Calculated properties

Within transition-state theory on rev-vdW-DF2//r2SCAN+rVV10, the reaction O-H* + Ru(PhEt)(Et-chd) → O-Ru(PhEt)(Et-chd·H)* (Ru(PhEt)(Et-chd) = (1-ethyl-1,4-cyclohexadiene)(ethylbenzene)ruthenium) at a full inhibitor layer of bis(dimethylamino)dimethylsilane (bound by SiMe2(NMe2)2 + H* → SiC4H12N* + C2H7N; 2.1 per nm²), less one molecule per cell, on amorphous SiO2 with 4.1 OH per nm² (1.45 nm² cell, gas at 10 Pa) (remark: not checked against measurements; a spectator ligand has slipped on or left its metal; one patch of a glass that a learned potential made; the product can fall back, so it assumes a further step that takes 1 s; the reference layer relaxed to a lower form; the slab has a lower form; with estimated vibrations) is found to have a lg(r_net / s⁻¹) per site, competing pathways excluded, T = 150 °C of -19.5, a lg(r_net / s⁻¹) per site, competing pathways excluded, T = 250 °C of -18.9 and a lg(r_net / s⁻¹) per site, competing pathways excluded, T = 350 °C of -18.5.